electron-induced loss of a singly charged hydrogen cation from gas-phase MoH$_{2}$F$_{3}$ leaving neutral MoHF$_{3}$ and 2 free electrons by CCSD(T)//ωB97X-D3(BJ) (remark: not checked against measurements) → thermodynamic energy threshold E$_{thr}$ at 0 K 15.37 eV
alpha-quartz silica, iridium interstitial (Ir$_\text{i}$), net magnetization 0 μB (q = -1), 1 μB (q = -2), metastable geometry for q = -2 by HISS (remark: this method missed its lab check) → double acceptor level (-1/-2) above E$_{v}$ 8.58 eV, double acceptor level (-1/-2) below E$_{c}$ 0.39 eV
InGaZnO$_{4}$ (amorphous, quench rate = 3 K/ps), Zn atom (neighbours O at 1.89, 1.91, 1.98 and 2.09 Å; nearest metal Zn at 2.68 Å), melt-quench model no. 2, without defects by r2SCAN (remark: not checked against measurements; a learned potential made the glass) → Zn 1s BE shift (initial state only) vs. mean Zn BE of the defect-free film -0.45 eV
O-deficient Ca-doped monoclinic Hf$_{0.5}$Zr$_{0.5}$O$_{2}$ (P21/c), 3.12% of cations replaced by Ca, 1.56% of O sites vacant to balance the dopant and 1.56% more vacant and uncompensated, zero external stress, random alloy modelled by one Zr$_{16}$Hf$_{15}$CaO$_{62}$ SQS by r2SCAN (remark: not checked against measurements) → total energy relative to the ferroelectric orthorhombic phase (Pca21) -40.6 meV per formula unit
amorphous multicomponent oxide with In, Ga and Zn cations in a mole ratio of 2:1:2, Zn atom (bonded to 4 O; 3.51 Å from the defect) at an O vacancy (charge 0; the missing O was bonded to 3 In; nearest metals In at 1.8 Å, In at 1.9 Å, In at 2.5 Å, In at 3.2 Å and Zn at 3.5 Å) by HSE06 on r2SCAN geometries (remark: such values missed their lab check; a learned potential made the glass) → ⁶⁷Zn NQCC (C_Q) 17.1 MHz
eighth transition state in the aqueous cleavage of the Si-N bond of Si(NH2)2(OH)-NHSiH3 (a cluster model of silicon nitride) by water (helped by H2PO4⁻), 3 further explicit waters, etchant at 1 mol/L, associative path; at this point: Si-N breaks by B3LYP-D4/C-PCM → internuclear distance of the scissile Si–N bond to the leaving group 2.508 Å, imaginary-mode frequency ν$_{i}$ (magnitude) 134 cm^-1
4H-silicon carbide, nitrogen–oxygen defect pair (N$_\text{C}$–O$_\text{C}$), 4H polytype, charge 0, spin 1/2, on the hexagonal site of C and the quasi-cubic site of C, about Cs symmetry, nucleus: Si with 4 C at 1.87 to 1.90 Å, 3.1 Å from the atom with the most spin, mean of 2 alike by DD-PBE0 on HSE06 geometries (remark: this charge is never the stable one; the isotropic part lacks core polarization) → ²⁹Si Fermi contact term -39.7 MHz, axial component b of the ²⁹Si hyperfine tensor (A∥ = a + 2b) -0.68 MHz
bilayer of α-In2Se3 (fourfold side down) on α-In2Se3 (fourfold side up) midway between AcBbA BcCaB and AcBbA CaAbC stacking, out-of-plane pressure of 4 GPa, stacking labeled bottom to top, anions in uppercase by rev-vdW-DF2 (remark: not checked against measurements; a layer's own planes slip at some shifts, so it may keep its form only by symmetry; sensitive to the choice of valence shells) → energy (enthalpy) relative to AcBbA BcCaB stacking 66.78 meV per unit cell, interlayer spacing d (between the facing atomic planes) 2.692 Å
cubic RuAl (ruthenium aluminide) (Pm-3m, No. 221), bound F–vacancy pair, with the vacancy on the Al site,, F coordinated by 2 Al and 2 Ru, one Ru displaced from its lattice site onto the Al sublattice by RPBE on rescaled r2SCAN geometries (remark: not checked against measurements; the lone vacancy reconstructs, with one Ru atom moved from its own site to a site of Al) → interstitial F–vacancy binding energy without zero-point correction (positive = attractive) 3.00 eV, F–vacancy binding energy (relative to interstitial F, positive for attraction, with r2SCAN ZPE correction) 3.03 eV
the gas-phase reaction AsH2(nPr) → AsH2 + nPr by a collision-limit estimate on PBE0-D3(BJ) (remark: not checked against measurements) → upper-limit estimate of log10(k$_{∞}$ / s⁻¹) at T = 200 °C -8.4, upper-limit estimate of log10(k$_{∞}$ / s⁻¹) at T = 300 °C -3.6, upper-limit estimate of log10(k$_{∞}$ / s⁻¹) at T = 400 °C -0.2
Si(100)-(2×1), with one H on each dimer atom, N atom (in C9H17HfN2; bonded to 2 C and Hf; one of 2 alike) of the adsorbed product of the step Si-H* + HfCp(NMe2)3 → Si-Hf(C5H5)(NMe2)2* + HNMe2, coverage 0.85 per nm² by r2SCAN on r2SCAN+rVV10 geometries (remark: the product may have lower forms) → Bader atomic charge q(N) in the electronic ground state -1.30 e, atoms-in-molecules (AIM) charge on N with the core vacancy present and its charge counted -1.21 e, change in adsorbate Bader electron population from the ground state to the core-hole state (overestimates electron transfer) 0.20, spread of the N 1s initial-state shifts across like atoms (highest minus lowest) 0.17 eV
pair of neutral Pd and Sb atoms in vacuum, lowest-energy state found, with respect to the isolated atoms by scalar-relativistic CCSD(T) (remark: not checked against measurements) → V(r = 0.9 Å) 411.2 eV, V(r = 1 Å) 265.2 eV, V(r = 1.1 Å) 173.0 eV, V(r = 1.2 Å) 111.3 eV, V(r = 1.3 Å) 70.34 eV, V(r = 1.4 Å) 44.17 eV
c-boron nitride, carbon–sulfur defect pair (C$_\text{N}$–S$_\text{N}$), charge +1, Cs symmetry, atom: the defect's C, with 4 B as neighbours by HSE06 at r2SCAN's lattice → highest single-atom vibrational wavenumber in a 96-site cell with one k-point and all other atoms frozen 985 cm^-1
SiO$_{2}$/4H-SiC stack with (0001) and (000-1) interfaces (model 2), Si atom (bonded to 1 F at 1.59 Å and 3 C at 1.86 to 1.87 Å; bonded to the added F; 0.8 Å into the 4H-SiC from the interface at the Si face (0001) of 4H-SiC) at a Si dangling bond (backed by three C) with added F (charge 0; 0.1 Å into the 4H-SiC from the interface at the Si face (0001) of 4H-SiC) in a stack by r2SCAN ΔSCF on HSE06 geometries (remark: atoms' shifts narrowly missed their lab check; one small model of the interface; the frozen core made Si's shifts 12% too large in test molecules) → Si 2p core-level shift relative to the same atom in the defect-free structure 0.96 eV
gaseous Nb(OEt), name: ethoxoniobium by r2SCAN-D4//ωB97X-D3(BJ) (remark: the singlet is spin-contaminated, so the true gap may differ much) → E(singlet) − E(quintet) 0.76 eV
clean Cu(111) surface, reaction [C12H28NSi]* + HfCl4 → Cl* + [C12H28NSi]HfCl3* at a full inhibitor layer of (dimethylamino)dimethyl(octyl)silane (bound by SiMe2(nOct)(NMe2) → SiC12H28N* + ½ H2; 1.3 per nm²), slab cell with a surface area of 1.48 nm² by optB88-vdW//r2SCAN+rVV10 (remark: not checked against measurements) → E$_{TS}$ relative to the separated reactants 0.57 eV, activation energy from the adsorbed state 1.12 eV, E(adsorbed products) − E(separated reactants) 0.31 eV